Calculated properties

AuCa2N [R3m, rhombohedral] (at the lattice parameters of Sr2AuN) was studied in GW (G0W0 from r2SCAN), where its theoretical energy gap equals 0.87 eV.
Within BLYP, InGa2Bi3 [I-4m2] (on the lattice of InGa2Sb3) is found to have a theoretical energy gap of 0.00 eV.
Within HISS, ZnRu2W [Fm-3m, cubic] (at 10 GPa) is found to have a theoretical energy gap of 0.00 eV.
AuZrBeLi [F-43m, cubic] was studied in GW (G0W0 from PBEsol), where its theoretical energy gap equals 1.13 eV.
Within hybrid DFT (HSE06), RhGeO4 [Cmmm] (+1% uniaxial strain along [010]) is found to have a theoretical energy gap of 0.00 eV.
Within DFT-PBEsol, BiSeO [I4/mmm, tetragonal] is found to have a theoretical energy gap of 0.29 eV.
Within HISS+SOC, NbW2 [Cmcm, orthorhombic] (biaxially strained by +2.4% in the (100) plane) is found to have a theoretical energy gap of 0.00 eV.
Within HSEsol, Na3K3O2S [Cm, monoclinic] is found to have a theoretical energy gap of 2.30 eV.
Within hybrid DFT (HSE06), CrB-type TaB (biaxially strained by +1.6% in the (001) plane) is found to have a theoretical energy gap of 0.00 eV. Experiment gives unstrained TaB (Cmcm) a band gap of 0 eV (a metal, no gap).
Within HSEsol, Th4N4Br3Cl [I4mm, tetragonal] is found to have a theoretical energy gap of 3.65 eV.
AgBa2SbO6 [I4/m, tetragonal] was studied in HISS (remark: doubtful: the k-points may have missed a band edge, or a crossing of bands), where its theoretical energy gap equals 2.81 eV.
Zn5S4Te [Imm2, orthorhombic] was studied in DD-r2SCANH, where its theoretical energy gap equals 2.57 eV.
Sr2Ir3Cu [R-3m] was studied in DFT (r2SCAN), where its theoretical energy gap equals 0.00 eV.
SnSi5 [Imm2, orthorhombic] (at the lattice parameters of GeSi5) was studied in hybrid DFT (HSE06), where its theoretical energy gap equals 0.66 eV.
RePt5 [Cmmm] was studied in hybrid DFT (HSE06), where its theoretical energy gap equals 0.00 eV.
Al3GaBAs5 [R3m, rhombohedral] (biaxially strained by -2.25% in the (0001) plane) was studied in HLE17, where its theoretical energy gap equals 0.47 eV.
Within DFT-PBEsol, Cu2LiNaBr4 [I222, orthorhombic] (remark: doubtful: it relaxed to a cell whose proportions differ from the given one's by over 8%) is found to have a theoretical energy gap of 1.80 eV.
CdZnK2STe2 [Cm, monoclinic] was studied in hybrid DFT (HSE06), where its theoretical energy gap equals 2.49 eV.
Within hybrid DFT (HSE06), PbSnCa6NF [F-43m, cubic] is found to have a theoretical energy gap of 0.63 eV.
VAgO3 [Cm, monoclinic] was studied in AK13, where its theoretical energy gap equals 2.19 eV.
Within DFT (LDA), Al3Ga2InSb6 [P3m1, trigonal] (at 3 GPa) is found to have a theoretical energy gap of 0.28 eV.
TlPbRbBr6 [P312, trigonal] (biaxially strained by +0.75% in the (11-20) plane) was studied in GW (G0W0 from r2SCAN), where its theoretical energy gap equals 3.39 eV.
Pd5LaP [P4/mmm, tetragonal] was studied in DFT-PBEsol, where its theoretical energy gap equals 0.00 eV.
In4CuNi [P4/mmm, tetragonal] (at 1.5 GPa) was studied in r2SCAN+SOC, where its theoretical energy gap equals 0.00 eV.